Computed values

We ran rVV10 on NS₂O (P1̄) (at 6 GPa) and found that its lowest optical phonon at the zone centre (negative if imaginary) is 46.69 cm⁻¹. We ran r²SCAN+D3(BJ)-ATM on YAgTeSe (Cmm2) and found that its mean electron effective mass is 0.43 m_e. We ran Stillinger-Weber (force field) on Hg5S2Se3 (R3m) and found that its elastic constant C44 is 18.68 GPa, its Poisson's ratio (Hill average) is 0.340, its longitudinal speed of sound in a polycrystal is 3.257 km/s, its transverse speed of sound in a polycrystal is 1.604 km/s and its elastic Debye temperature is 179.0 K. When Y₃H₃I₂ClBr₃ (Cm) is calculated with PET-OMat-S+D3(BJ) (machine-learned potential) (remark: without LO-TO splitting), the highest zone-center phonon frequency is 1139 cm-1.